According to PBEsol, LiPdP (#216) has a Debye temperature derived from elastic moduli of 330.7 K. According to MACE-MPA-0 (machine-learned potential), Ga2AlN2P (#44) has a Debye temperature derived from elastic moduli of 489.1 K. According to HSE06, CaCu2O3 (#65) has a Debye temperature derived from elastic moduli of 458.5 K. According to PBEsol, Cd4HgS4Se (R3m) has a Debye temperature derived from elastic moduli of 197.7 K. At the HSE06 level, Y2ZnIn (#123) shows a Debye temperature derived from elastic moduli of 290.4 K. At the PBEsol level, TiSi3C4 (#156) shows a Debye temperature derived from elastic moduli of 770.2 K. According to r2SCAN, Sn5SSeTe3 (Cm) has a Debye temperature derived from elastic moduli of 187.3 K. According to PBEsol, BaPd2Pt2Ag (Imm2) has a Debye temperature derived from elastic moduli of 194.5 K. At the vdW-DF-C09 level, Li2TlAlSe4 (#82) shows a Debye temperature derived from elastic moduli of 189.3 K. According to PBEsol, TiNi5 (#65) has a Debye temperature derived from elastic moduli of 497.1 K. At the PBEsol level, BaAuCuZn (#160) shows a Debye temperature derived from elastic moduli of 186.4 K. At the SevenNet-0 (machine-learned potential) level, In3GaN2SbAs (#8) (remark: doubtful: it relaxed to a cell whose proportions differ from the given one's by over 8%) shows a Debye temperature derived from elastic moduli of 159.7 K. At the PBEsol level, ordered Cd0.6Mg0.4S0.8Se0.2 (#160) shows a Debye temperature derived from elastic moduli of 238.6 K. According to PET-OMAD-S (machine-learned potential), ordered Sn0.25Ge0.125Si0.625 (#35) has a Debye temperature derived from elastic moduli of 338.6 K. According to PBEsol, ordered La2Sc2Se0.5S0.5 (#12) has a Debye temperature derived from elastic moduli of 164.9 K. According to PBEsol, Rb2As2Cl3F5 (#1) has a Debye temperature derived from elastic moduli of 102.4 K. According to PBEsol, NaBO2 (#9) has a Debye temperature derived from elastic moduli of 428.6 K. At the PBEsol level, KPO3 (#160) shows a Debye temperature derived from elastic moduli of 192.1 K. At the PBEsol level, ordered Ta0.5Nb0.5As0.5P0.5 (#25) shows a Debye temperature derived from elastic moduli of 444.4 K. According to PBEsol, ordered LiBa0.5Sr0.5P (#164) has a Debye temperature derived from elastic moduli of 355.8 K. At the PBEsol level, CsRb2Br3 (#164) shows a Debye temperature derived from elastic moduli of 128.7 K. At the PBEsol level, La2Mn2O3S2 (#139) shows a Debye temperature derived from elastic moduli of 373.7 K. At the PBEsol level, Sc4P3S (#65) shows a Debye temperature derived from elastic moduli of 569.9 K. According to PBEsol, AgAlSiS4 (#82) has a Debye temperature derived from elastic moduli of 296.2 K.